{"formula": "ZrTi3O8", "sg": "Cm", "case": "+1.6% biaxial strain in the (100) plane", "xc": "PET-OMat-S (machine-learned potential)", "energy relative to the unstrained structure [meV atom⁻¹]": 4.747, "mean in-plane stress σ∥ (positive = tensile) [GPa]": 3.574}
{"formula": "PtPdNi2", "sg": "C2/m", "case": "-2% uniaxial strain along [100]", "xc": "EAM (force field)", "energy relative to the unstrained structure [meV atom⁻¹]": 3.330, "tension-positive uniaxial stress [GPa]": -4.203}
{"formula": "4H-CSi", "case": "biaxially strained by -3% in the (0001) plane", "xc": "PBEsol", "energy relative to the unstrained structure [meV atom⁻¹]": 37.27, "mean in-plane stress σ∥ (positive = tensile) [GPa]": -20.25}
{"formula": "Li2NbO6Ta", "sg": "R3, rhombohedral", "case": "+2.4% (0001) biaxial strain, out-of-plane dimension fixed", "xc": "PET-MAD-S 1.6 (machine-learned potential)", "energy relative to the unstrained structure [meV atom⁻¹]": 12.81, "mean in-plane stress σ∥ (positive = tensile) [GPa]": 7.453}
{"formula": "Co2Fe6Ni3Pt", "sg": "Pm, monoclinic", "case": "biaxially strained by +1.2% in the (001) plane", "xc": "SevenNet-0 (machine-learned potential)", "energy relative to the unstrained structure [meV atom⁻¹]": 1.542, "mean in-plane stress σ∥ (positive = tensile) [GPa]": 1.719}
{"formula": "2H-CuO2Sc", "case": "biaxially strained by -0.8% in the (0001) plane", "xc": "rigid-ion Morse (force field)", "energy relative to the unstrained structure [meV atom⁻¹]": 1.396, "mean in-plane stress σ∥ (positive = tensile) [GPa]": -2.231}
{"formula": "ordered Cd0.5Hg0.5Se", "sg": "R3m, rhombohedral", "case": "-3% (0001) biaxial strain, out-of-plane dimension fixed", "xc": "LDA", "energy relative to the unstrained structure [meV atom⁻¹]": 22.89, "mean in-plane stress σ∥ (positive = tensile) [GPa]": -4.632}
{"formula": "NiCu5", "sg": "C2/m", "case": "-2.25% biaxial strain in the (001) plane", "xc": "EAM (force field)", "energy relative to the unstrained structure [meV atom⁻¹]": 11.88, "mean in-plane stress σ∥ (positive = tensile) [GPa]": -7.678}
{"formula": "AlB2-type HfB2", "sg": "P6/mmm", "case": "-1.5% uniaxial strain along [0001]", "xc": "PET-OMat-S (machine-learned potential)", "energy relative to the unstrained structure [meV atom⁻¹]": 2.728, "tension-positive uniaxial stress [GPa]": -5.880}
{"formula": "Cl2Li5PS4", "sg": "Amm2, orthorhombic", "case": "biaxially strained by -0.5% in the (001) plane", "xc": "PET-OMAD-S (machine-learned potential)", "energy relative to the unstrained structure [meV atom⁻¹]": 0.180, "mean in-plane stress σ∥ (positive = tensile) [GPa]": -0.329}
{"formula": "gamma-O2Te", "sg": "P212121, orthorhombic", "case": "uniaxially strained by +2.4% along [100]", "xc": "PBE", "energy relative to the unstrained structure [meV atom⁻¹]": 0.833, "tension-positive uniaxial stress [GPa]": 0.927}
{"formula": "Ga2TeSe", "sg": "P3m1", "case": "-0.8% biaxial strain in the (0001) plane", "xc": "MACE-MPA-0+D3(BJ) (machine-learned potential)", "energy relative to the unstrained structure [meV atom⁻¹]": 0.886, "mean in-plane stress σ∥ (positive = tensile) [GPa]": -0.671}
{"formula": "LiAuTe", "sg": "Fddd", "case": "-3% uniaxial strain along [010]", "xc": "PBE", "energy relative to the unstrained structure [meV atom⁻¹]": 1.129, "tension-positive uniaxial stress [GPa]": -0.430}
{"formula": "ordered Hf0.5Ti0.5O2", "sg": "Pmn21, orthorhombic", "case": "biaxially strained by -3.6% in the (010) plane", "xc": "PBEsol", "remark": "doubtful", "energy relative to the unstrained structure [meV atom⁻¹]": 23.25}
{"formula": "ordered Ga0.25Al0.75As", "sg": "Amm2, orthorhombic", "case": "biaxially strained by -1.2% in the (100) plane", "xc": "PBEsol", "energy relative to the unstrained structure [meV atom⁻¹]": 3.166, "mean in-plane stress σ∥ (positive = tensile) [GPa]": -1.818}
{"formula": "O8SiTiZr2", "sg": "Cmmm, orthorhombic", "case": "uniaxial strain ∥ [100]: -3%, transverse dimensions constant", "xc": "MACE-MPA-0 (machine-learned potential)", "energy relative to the unstrained structure [meV atom⁻¹]": 14.21, "tension-positive uniaxial stress [GPa]": -13.99}
{"formula": "ordered W0.5Mo0.5O3", "sg": "Pmc21, orthorhombic", "case": "uniaxial strain ∥ [010]: +1%, transverse dimensions constant", "xc": "rVV10", "energy relative to the unstrained structure [meV atom⁻¹]": 0.773, "tension-positive uniaxial stress [GPa]": 1.914}
{"formula": "Ga4AlAs5", "sg": "I-4", "case": "-2.4% biaxial strain in the (001) plane", "xc": "GFN1-xTB (tight binding)", "energy relative to the unstrained structure [meV atom⁻¹]": 7.479, "mean in-plane stress σ∥ (positive = tensile) [GPa]": -2.219}
{"formula": "ordered Si0.5Sn0.5", "sg": "P63mc, hexagonal", "case": "biaxially strained by +0.5% in the (0001) plane", "xc": "LDA", "energy relative to the unstrained structure [meV atom⁻¹]": 0.621, "mean in-plane stress σ∥ (positive = tensile) [GPa]": 0.737}
{"formula": "ordered Si0.5Ge0.375Sn0.125", "sg": "Pm, monoclinic", "case": "biaxially strained by +0.75% in the (100) plane", "xc": "PBE", "energy relative to the unstrained structure [meV atom⁻¹]": 1.296, "mean in-plane stress σ∥ (positive = tensile) [GPa]": 1.253}
{"formula": "N4NbTi3", "sg": "P4/mmm, tetragonal", "case": "uniaxially strained by -1.2% along [110]", "xc": "PBE", "remark": "doubtful", "energy relative to the unstrained structure [meV atom⁻¹]": 2.642}
{"formula": "Ag2CdTl", "sg": "Pmm2, orthorhombic", "case": "uniaxially strained by -2% along [100]", "xc": "PET-MAD-S 1.6 (machine-learned potential)", "energy relative to the unstrained structure [meV atom⁻¹]": 1.113, "tension-positive uniaxial stress [GPa]": -0.908}
{"formula": "HfMo2Si2Zr", "sg": "Pmc21, orthorhombic", "case": "biaxially strained by -1.6% in the (001) plane", "xc": "PET-OMat-S (machine-learned potential)", "energy relative to the unstrained structure [meV atom⁻¹]": 8.947, "mean in-plane stress σ∥ (positive = tensile) [GPa]": -5.197}
{"formula": "Te2Zr", "case": "two-dimensional structure, ε = +1% along the shortest lattice translation, zero transverse strain", "xc": "CHGNet 0.3.0 (machine-learned potential)", "energy relative to the unstrained structure [meV atom⁻¹]": 0.151, "uniaxial stress (tension positive) [N/m]": 0.115}
{"formula": "SrPd2As2", "sg": "I4/mmm", "case": "+1% biaxial strain in the (001) plane", "xc": "r2SCAN", "energy relative to the unstrained structure [meV atom⁻¹]": 1.285, "mean in-plane stress σ∥ (positive = tensile) [GPa]": 1.189}
{"formula": "GeSe3Sn2", "sg": "P-3m1, trigonal", "case": "-2.25% (0001) biaxial strain, out-of-plane dimension fixed", "xc": "MACE-MPA-0 (machine-learned potential)", "energy relative to the unstrained structure [meV atom⁻¹]": 9.265, "mean in-plane stress σ∥ (positive = tensile) [GPa]": -2.672}
{"formula": "YBaCuFeO5", "sg": "P4mm", "case": "-1% biaxial strain in the (001) plane", "xc": "PET-OMat-S (machine-learned potential)", "energy relative to the unstrained structure [meV atom⁻¹]": 2.382, "mean in-plane stress σ∥ (positive = tensile) [GPa]": -2.893}
{"formula": "OsPTi", "sg": "P-62m, hexagonal", "case": "biaxially strained by -3% in the (10-10) plane", "xc": "r2SCAN", "energy relative to the unstrained structure [meV atom⁻¹]": 37.73, "mean in-plane stress σ∥ (positive = tensile) [GPa]": -14.97}
{"formula": "ordered Ge0.25Si0.75O2", "sg": "Immm, orthorhombic", "case": "+2.25% (001) biaxial strain, out-of-plane dimension fixed", "xc": "MACE-MPA-0 (machine-learned potential)", "energy relative to the unstrained structure [meV atom⁻¹]": 19.93, "mean in-plane stress σ∥ (positive = tensile) [GPa]": 15.88}
{"formula": "antiperovskite Ca3OSn", "sg": "Pm-3m, cubic", "case": "[001], [110] shear strain component = +2.25%", "xc": "PBEsol", "energy relative to the unstrained structure [meV atom⁻¹]": 1.766, "shear component of the stress tensor [GPa]": 1.210}
{"formula": "chalcopyrite CdGeAs2", "sg": "I-42d", "case": "+1.5% biaxial strain in the (001) plane", "xc": "MACE-MPA-0 (machine-learned potential)", "energy relative to the unstrained structure [meV atom⁻¹]": 2.288, "mean in-plane stress σ∥ (positive = tensile) [GPa]": 0.924}
{"formula": "BNi2", "sg": "I4/mcm, tetragonal", "case": "biaxially strained by +2% in the (100) plane", "xc": "PET-OMAD-S (machine-learned potential)", "energy relative to the unstrained structure [meV atom⁻¹]": 7.876, "mean in-plane stress σ∥ (positive = tensile) [GPa]": 7.383}